First-principles data

Formula  System  Theory  Remark  Surface stress along the cell's 5.44 Å edge (positive if tensile) [N/m]  Surface stress perpendicular to the cell's 5.44 Å edge (positive if tensile) [N/m]  Magnitude of the shear surface stress along the cell's 5.44 Å edge [N/m]
self-standing TiO2(001) film of 5 cationic layers derived from the bulk brookite structure  indices based on a 9.2 × 5.4 × 5.1 Å unit cell, bare surfaces  r²SCAN+rVV10  not checked against measurements  -0.93  -1.35  0.01